Calculated properties

Crystal, Space group, Functional, Result
Ta2HfB6, No. 191, r2SCAN meta-GGA, worst-axis ρ0λ 8.34 ×10⁻¹⁶ Ω m²
GaSc, No. 65, r2SCAN meta-GGA, worst-axis ρ0λ 23.4 ×10⁻¹⁶ Ω m²
RhCa2, No. 12, r2SCAN meta-GGA, worst-axis ρ0λ 37.1 ×10⁻¹⁶ Ω m²
MoZrSi, No. 62, r2SCAN meta-GGA, worst-axis ρ0λ 27.7 ×10⁻¹⁶ Ω m²
Ru3VP2, No. 26, r2SCAN meta-GGA, worst-axis ρ0λ 86.0 ×10⁻¹⁶ Ω m²
Al5Rh4Ni, No. 123, r2SCAN meta-GGA, worst-axis ρ0λ 21.4 ×10⁻¹⁶ Ω m²
ZnPd4Ti2Mg, No. 166, r2SCAN meta-GGA, worst-axis ρ0λ 10.6 ×10⁻¹⁶ Ω m²
AlAuCe, No. 62, r2SCAN meta-GGA, worst-axis ρ0λ 25.0 ×10⁻¹⁶ Ω m²; transport spin polarization -29 %
CoV3N, No. 63, r2SCAN meta-GGA, worst-axis ρ0λ 45.3 ×10⁻¹⁶ Ω m²
La2Pt4InSn, P-3m1, r2SCAN meta-GGA, worst-axis ρ0λ 20.5 ×10⁻¹⁶ Ω m²
Ru3VY2, No. 194, r2SCAN meta-GGA, worst-axis ρ0λ 23.1 ×10⁻¹⁶ Ω m²
Y8AsP4S3, No. 166, r2SCAN meta-GGA, worst-axis ρ0λ 20.4 ×10⁻¹⁶ Ω m²
Pm2PrCe3N6, No. 12, r2SCAN meta-GGA, worst-axis ρ0λ 39.8 ×10⁻¹⁶ Ω m²
Au2AgIn, Pmmn, r2SCAN meta-GGA, worst-axis ρ0λ 10.7 ×10⁻¹⁶ Ω m²
GaZn8Au6, No. 148, r2SCAN meta-GGA, worst-axis ρ0λ 15.4 ×10⁻¹⁶ Ω m²
ZrScSi, No. 129, r2SCAN meta-GGA, worst-axis ρ0λ 36.8 ×10⁻¹⁶ Ω m²
DyMn12, I-4m2, r2SCAN meta-GGA, worst-axis ρ0λ 135 ×10⁻¹⁶ Ω m²
La5Sb4S, No. 71, r²SCAN+rVV10, worst-axis ρ0λ 50.5 ×10⁻¹⁶ Ω m²
Ti8GeSi7, P-1, r2SCAN meta-GGA, worst-axis ρ0λ 37.2 ×10⁻¹⁶ Ω m²
In9Cu2La3, No. 71, r2SCAN meta-GGA, worst-axis ρ0λ 37.0 ×10⁻¹⁶ Ω m²
Y4CuSn8, Pmm2, r2SCAN meta-GGA, worst-axis ρ0λ 62.7 ×10⁻¹⁶ Ω m²
NiPt5, C2/m, r2SCAN meta-GGA, worst-axis ρ0λ 8.37 ×10⁻¹⁶ Ω m²; transport spin polarization 0.0 %
IrCoLa2, No. 38, r2SCAN meta-GGA, worst-axis ρ0λ 37.7 ×10⁻¹⁶ Ω m²
La2ScIr4Ge3, P-4m2, r2SCAN meta-GGA, worst-axis ρ0λ 25.7 ×10⁻¹⁶ Ω m²